compound; symmetry; case; theory; remark; result
monoclinic Au4Ag5In; No. 12; -; PBEsol; without LO-TO splitting; top optical phonon 161 cm⁻¹
Heusler LiRhGa2; -; iron at the rhodium position, 1/8 substitution; HSE06; doubtful; net spin moment of the cell 2.393 μB
AuCu3Sn4; P-3m1; -; r2SCAN; -; density of states within about 0.2 eV of the Fermi level 0.311 states/eV per atom
La2Ir3CoSi4; P-4m2; Zr substituting for La, 1 in 6; PBEsol; doubtful: it relaxed to a cell whose proportions differ from the given one's by over 8%; density of states within about 0.4 eV of the Fermi level 0.494 states/eV per atom